{"compound": "cubic CaLaMgAg", "space_group": "F-43m, No. 216", "method": "r2SCAN", "average atomic basin volume of calcium from Bader analysis [Å^3]": 16.3, "average atomic basin volume of lanthanum from Bader analysis [Å^3]": 29.8, "average atomic basin volume of magnesium from Bader analysis [Å^3]": 29.7, "average atomic basin volume of silver from Bader analysis [Å^3]": 38.4}
{"compound": "monoclinic Y2Mo4Cu3C3", "space_group": "C2/c, No. 15", "method": "r2SCAN", "average atomic basin volume of yttrium from Bader analysis [Å^3]": 14.2, "average atomic basin volume of molybdenum from Bader analysis [Å^3]": 14.6, "average atomic basin volume of copper from Bader analysis [Å^3]": 16.9, "average atomic basin volume of carbon from Bader analysis [Å^3]": 10.8}
{"compound": "orthorhombic BaRu2Xe5F22", "space_group": "Fmmm, No. 69", "method": "r2SCAN", "average atomic basin volume of barium from Bader analysis [Å^3]": 23.0, "average atomic basin volume of ruthenium from Bader analysis [Å^3]": 9.3, "average atomic basin volume of xenon from Bader analysis [Å^3]": 33.7, "average atomic basin volume of fluorine from Bader analysis [Å^3]": 15.6}
{"compound": "monoclinic Zr2NbS6", "space_group": "C2/m, No. 12", "method": "r2SCAN+rVV10", "average atomic basin volume of zirconium from Bader analysis [Å^3]": 12.2, "average atomic basin volume of niobium from Bader analysis [Å^3]": 12.4, "average atomic basin volume of sulfur from Bader analysis [Å^3]": 26.3}
{"compound": "LaRh2Sb2", "space_group": "P4/nmm", "method": "r2SCAN", "average atomic basin volume of lanthanum from Bader analysis [Å^3]": 22.4, "average atomic basin volume of rhodium from Bader analysis [Å^3]": 20.9, "average atomic basin volume of antimony from Bader analysis [Å^3]": 22.3}
{"compound": "orthorhombic CaNb2F11", "space_group": "Ibam, No. 72", "method": "r2SCAN", "average atomic basin volume of calcium from Bader analysis [Å^3]": 11.4, "average atomic basin volume of niobium from Bader analysis [Å^3]": 9.4, "average atomic basin volume of fluorine from Bader analysis [Å^3]": 14.3}
{"compound": "monoclinic Ag2Mn3O8", "space_group": "C2/m, No. 12", "method": "r2SCAN+U", "average atomic basin volume of silver from Bader analysis [Å^3]": 16.2, "average atomic basin volume of manganese from Bader analysis [Å^3]": 6.7, "average atomic basin volume of oxygen from Bader analysis [Å^3]": 11.7}
{"compound": "ErFe4Ge2", "space_group": "P42/mnm", "method": "r2SCAN", "average atomic basin volume of erbium from Bader analysis [Å^3]": 15.7, "average atomic basin volume of iron from Bader analysis [Å^3]": 13.0, "average atomic basin volume of germanium from Bader analysis [Å^3]": 18.6}
{"compound": "tetragonal Sr2IrCu3Ge4", "space_group": "P-4m2, No. 115", "method": "r2SCAN", "average atomic basin volume of strontium from Bader analysis [Å^3]": 17.6, "average atomic basin volume of iridium from Bader analysis [Å^3]": 23.6, "average atomic basin volume of copper from Bader analysis [Å^3]": 15.7, "average atomic basin volume of germanium from Bader analysis [Å^3]": 19.9}
{"compound": "orthorhombic CaGe", "space_group": "Cmcm, No. 63", "method": "r2SCAN", "average atomic basin volume of calcium from Bader analysis [Å^3]": 15.2, "average atomic basin volume of germanium from Bader analysis [Å^3]": 34.1}
{"compound": "hexagonal Co6AuP4", "space_group": "P-6m2, No. 187", "method": "r2SCAN", "average atomic basin volume of cobalt from Bader analysis [Å^3]": 9.6, "average atomic basin volume of gold from Bader analysis [Å^3]": 16.4, "average atomic basin volume of phosphorus from Bader analysis [Å^3]": 12.4}
{"compound": "Ba2ZnSn", "space_group": "P21/m", "method": "r2SCAN", "average atomic basin volume of barium from Bader analysis [Å^3]": 33.9, "average atomic basin volume of zinc from Bader analysis [Å^3]": 35.1, "average atomic basin volume of tin from Bader analysis [Å^3]": 50.3}
{"compound": "RbKYb2P2", "space_group": "P4mm", "method": "r2SCAN+rVV10", "average atomic basin volume of rubidium from Bader analysis [Å^3]": 31.7, "average atomic basin volume of potassium from Bader analysis [Å^3]": 25.5, "average atomic basin volume of ytterbium from Bader analysis [Å^3]": 19.2, "average atomic basin volume of phosphorus from Bader analysis [Å^3]": 44.9}
{"compound": "monoclinic BaSrH2F6", "space_group": "C2/c, No. 15", "method": "r2SCAN", "average atomic basin volume of barium from Bader analysis [Å^3]": 23.8, "average atomic basin volume of strontium from Bader analysis [Å^3]": 16.2, "average atomic basin volume of hydrogen from Bader analysis [Å^3]": 0.8, "average atomic basin volume of fluorine from Bader analysis [Å^3]": 14.6}
{"compound": "NbVCl6", "space_group": "P-31m", "method": "r2SCAN+U+rVV10", "average atomic basin volume of niobium from Bader analysis [Å^3]": 11.7, "average atomic basin volume of vanadium from Bader analysis [Å^3]": 10.6, "average atomic basin volume of chlorine from Bader analysis [Å^3]": 28.8}
{"compound": "hexagonal Zr4W3", "space_group": "P6/mmm, No. 191", "method": "r2SCAN", "average atomic basin volume of zirconium from Bader analysis [Å^3]": 17.4, "average atomic basin volume of tungsten from Bader analysis [Å^3]": 22.8}